Computed values

formula  space group  case  method  remark  result
a-InGaZnO (In:Ga:Zn = 3:1:1)  -  O atom (bonded to 2 In and 1 Zn; 3.57 Å from the defect) at an O vacancy holding two H (charge +2; as one H on metal and a hydroxyl; the missing O was bonded to 2 In and 1 Ga; nearest metals Ga at 1.7 Å, In at 2.3 Å, In at 2.9 Å, In at 3.3 Å and Zn at 3.4 Å)  LAK on r2SCAN geometries  such values missed their lab check; a learned potential made the glass; includes a lasting rearrangement of the glass  ¹⁷O quadrupole coupling constant (C_Q) 5.14 MHz
α-quartz germanium dioxide  P3₁21  substitutional Be impurity at the Ge site (Be_Ge), with the pure elements as reservoirs  HSE06  not checked against measurements  ΔH_f (E_F = E_VBM + E_g/2) 2.64 eV; preferred defect charge q with the electron chemical potential at mid-gap -1 e; defect formation energy ΔH_D,q (q = -1, E_F = E_V) 5.43 eV; defect formation energy ΔH_D,q (q = -2, E_F = E_V) 8.62 eV
4H-silicon carbide  P6₃mc  As-B pair (As_Si–B_C), 4H polytype, charge +1, spin 1/2, on the quasi-cubic site of C and the quasi-cubic site of Si, about C1 symmetry, nucleus: Si with 3 C at 1.87 to 1.90 Å and 1 B at 2.00 Å, 2.0 Å from the atom with the most spin  HSE06  probably depends on the cell's size; the isotropic part lacks core polarization  isotropic HFCC of ²⁹Si -0.99 MHz; ²⁹Si dipolar hyperfine coupling T (A∥ = a_iso + 2T) -16.0 MHz
short-circuited VN(001)/KNbO₃(001)/VN(001) heterostructure with KNbO₃ in the tetragonal P4mm phase  -  17 cation planes thick, ending in KO, rock-salt VN strained to fit the film, started as one domain, polarity named as it started, planes counted from the interface that the polarization points away from  r2SCAN+rVV10  not checked against measurements; the film split into two opposed domains, so its polarization and field are only means  g(E_F) for cation layer 13 0.0091 per eV per cation; g(E_F) for cation layer 14 0.63 per eV per cation; g(E_F) for cation layer 15 0.0049 per eV per cation; g(E_F) for cation layer 16 0.31 per eV per cation; g(E_F) for cation layer 17 0.026 per eV per cation
As₂Se₃ glass  -  one H2O molecule, at one cell's bottleneck, centred 2.07 Å from the nearest atom of the undisturbed glass, closest contact H to Se 2.15 Å, at the transition state  r2SCAN+rVV10  a learned potential made the glass; one of the path's saddles is unconfirmed, so the barrier may be too low; a lower path may be missing  harmonic wavenumber ν̃ of the 7th highest guest mode in a rigid glass matrix 270 1/cm; harmonic wavenumber ν̃ of the 8th highest guest mode in a rigid glass matrix 210 1/cm
interstitial O near the interface of amorphous HfO2 on amorphous InGaZn4O7  -  0.1 Å into the amorphous InGaZn4O7 from interface 2, bonded to 2 O at charge +2, bonded to 1 Ga + 1 Hf + 1 Zn at charge -2  HISS  one site in one model; a metastable level in HSE06; not converged with the cell's size; the same calculation in HSE06 missed its lab check  ε(+1/-2) − E_VBM, a-InGaZn₄O₇ 2.20 eV; ε(-1/-2) − E_VBM, a-InGaZn₄O₇ 1.63 eV
beta-gallium oxide  -  C-Hf pair (C_O–Hf_Ga), charge -1, on the Ga site with 6 O at 1.94 to 2.08 Å and the O site with 4 Ga at 1.87 to 2.08 Å, atom: C with 3 Ga at 1.86 to 1.97 Å and 1 Hf at 2.10 Å, part of the defect  HSE06 ΔSCF on r2SCAN geometries  such values missed their lab check  ΔE_B(C 1s) relative to C_i (q = +4) -12.28 eV
bare Ta(110) substrate  -  ordered monolayer of the phosphonic acid C4H11O3P (R-PO(OH)2 → RPO3* + H2, R = butyl), 3.72 molecules per nm², 2 per cell  rev-vdW-DF2  this kind of calculation missed its lab check; such tilts were far too large  average tail tilt angle from the surface normal 57.5 °